Crystal; Symmetry; Functional; Result
SrCa3Cu2; C2/m; r2SCAN; "nearest neighbours (Cu–Cu) 2.47 Å; nearest neighbours (Ca–Cu) 2.94 Å; nearest neighbours (Sr–Cu) 3.14 Å"
RbAgHg2Br6; C2/c; r2SCAN+rVV10; "mean Bader charge (Rb) 0.84 e; mean Bader charge (Ag) 0.50 e; mean Bader charge (Hg) 0.72 e; mean Bader charge (Br) -0.46 e"